Computed values

Cu (copper) in Fm-3m, (311) cleavage, interlayer spacing 1.08 Å at the cleavage plane / DFT (r2SCAN) (remark: not checked against measurements) / relaxed work of separation (both faces together, in the 1×1 cell) 3.70 J/m² / rigid work of separation (both faces together, unrelaxed) 3.81 J/m² / peak traction (in rigid separation) 22.8 GPa / opening at the peak traction 0.6 Å / rigid work of separation per broken bond 0.36 eV
Co (cobalt) in P63/mmc, decohesion at a (0001) layer of rhenium atoms substituting for cobalt, rhenium sheet concentration 4.78/nm², equivalent to 1 in every 4 primitive planar cells, neutral supercell, split at an interlayer distance of 1.98 Å / r2SCAN on rescaled PBEsol geometries (remark: not checked against measurements) / relaxed work of separation (both faces together) 4.61 J/m²
Al (aluminum) in Fm-3m, decohesion at a (111) layer of bismuth atoms substituting for aluminum, bismuth sheet concentration 3.63/nm², equivalent to 1 in every 4 primitive planar cells, neutral supercell, split at an interlayer distance of 2.30 Å / r2SCAN+rVV10 on r2SCAN geometries (remark: not checked against measurements; the guests' form in the crystal is probably only metastable) / relaxed work of separation (both faces together) 0.853 J/m²
CdTe (cadmium telluride) in F-43m, (111) cleavage, stepped cleavage, 9.27 × 9.27 Å surface cell, γ = 60° / HSE06 on r2SCAN geometries (remark: not checked against measurements; may depend on the slab's thickness) / relaxed work of separation (both faces together, for the lowest structure found in r2SCAN) 0.721 J/m²
Be (beryllium) in P63/mmc, (10-11) cleavage, interlayer spacing 1.43 Å at the cleavage plane / PBEsol on rescaled r2SCAN geometries (remark: not checked against measurements) / relaxed work of separation (both faces together, in the 1×1 cell) 4.15 J/m² / rigid work of separation (both faces together, unrelaxed) 4.24 J/m² / peak traction (in rigid separation, estimated at r2SCAN's peak opening) 37.0 GPa
Sb2Te3 (antimony telluride) in R-3m, (0001) cleavage, tetradymite structure, cut between atomic planes 2.98 Å apart, with Te outermost on both sides / optB88-vdW on rescaled r2SCAN+rVV10 geometries (remark: not checked against measurements) / relaxed work of separation (both faces together, in the 1×1 cell) 0.378 J/m² / rigid work of separation (both faces together, unrelaxed) 0.378 J/m² / peak traction (in rigid separation, estimated at r2SCAN+rVV10's peak opening) 1.42 GPa
ZrC (zirconium carbide) in Fm-3m, (110) cleavage, cleaved between atomic layers 1.67 Å apart, each surface terminated by both Zr and C / PBEsol on rescaled r2SCAN geometries (remark: not checked against measurements) / relaxed work of separation (both faces together, in the 1×1 cell) 7.12 J/m² / rigid work of separation (both faces together, unrelaxed) 7.63 J/m² / peak traction (in rigid separation, estimated at r2SCAN's peak opening) 46.2 GPa
C (carbon) in Fd-3m, (111) cleavage, reconstructed surfaces, 2.52 Å × 4.36 Å periodic cell, split where the atomic layer spacing is 1.54 Å / HSE06 on r2SCAN geometries (remark: not checked against measurements; may be of another magnetic state) / relaxed work of separation (both faces together, for the lowest structure found in r2SCAN) 8.26 J/m²
Ru (ruthenium) in P63/mmc, decohesion at a (0001) layer of aluminum atoms substituting for ruthenium, aluminum sheet concentration 3.95/nm², equivalent to 1 in every 4 primitive planar cells, neutral supercell, split at an interlayer distance of 2.13 Å / PBEsol on rescaled r2SCAN geometries (remark: not checked against measurements; may be of another magnetic state) / relaxed work of separation (both faces together) 5.51 J/m²
SiO2 in P3121, cleavage on the (0001) plane, α-quartz structure, cut between atomic planes 0.54 Å apart, with O outermost on both sides, reconstructed in a cell of 4.91 × 8.51 Å / r2SCAN+rVV10 on r2SCAN geometries (remark: not checked against measurements; may depend on the slab's thickness; the slab may have begun to change phase, so it may depend on the thickness) / relaxed work of separation (both faces together, for the lowest structure found in r2SCAN) 1.381 J/m²
NiAl (nickel monoaluminide) in Pm-3m, (111) cleavage, interlayer spacing 0.83 Å at the cut, Ni termination on one face and Al on the other / RPBE on rescaled r2SCAN geometries (remark: not checked against measurements) / relaxed work of separation (both faces together, in the 1×1 cell) 3.68 J/m² / rigid work of separation (both faces together, unrelaxed) 3.94 J/m² / peak traction (in rigid separation, estimated at r2SCAN's peak opening) 23.7 GPa
PbTe in Fm-3m, cleavage on the (110) plane, with a stepped cut in a cell of 6.54 × 9.24 Å / HSE06 on r2SCAN geometries (remark: not checked against measurements) / relaxed work of separation (both faces together, for the lowest structure found in r2SCAN) 0.505 J/m²
HfSi2 in Cmcm, cleavage on the (001) plane, C49 structure, axes c < a < b, cut between atomic planes 1.82 Å apart, with Hf and Si outermost on both sides / r2SCAN+rVV10 on r2SCAN geometries (remark: not checked against measurements) / relaxed work of separation (both faces together, in the 1×1 cell) 3.49 J/m² / rigid work of separation (both faces together, unrelaxed) 3.91 J/m² / peak traction (in rigid separation, estimated at r2SCAN's peak opening) 32.2 GPa
NaCl (sodium chloride) in Fm-3m, (211) cleavage, cleaved between atomic layers 1.14 Å apart, each surface terminated by both Na and Cl / HSE06 on r2SCAN geometries (remark: not checked against measurements) / relaxed work of separation (both faces together, in the 1×1 cell) 0.905 J/m²
TiSi2 (titanium disilicide) in Fddd, (010) cleavage, C54-type structure, setting with b < a < c, cleavage between layers 1.20 Å apart, mixed Ti/Si termination on both faces / DFT (r2SCAN) (remark: not checked against measurements) / relaxed work of separation (both faces together, in the 1×1 cell) 4.30 J/m² / rigid work of separation (both faces together, unrelaxed) 4.58 J/m² / peak traction (in rigid separation) 32.7 GPa / opening at the peak traction 0.6 Å / rigid work of separation per broken bond 0.56 eV
Rh (rhodium) in Fm-3m, (111) cleavage, interlayer spacing 2.19 Å at the cleavage plane / PBEsol on rescaled r2SCAN geometries (remark: not checked against measurements) / relaxed work of separation (both faces together, in the 1×1 cell) 4.90 J/m² / rigid work of separation (both faces together, unrelaxed) 4.95 J/m² / peak traction (in rigid separation, estimated at r2SCAN's peak opening) 37.8 GPa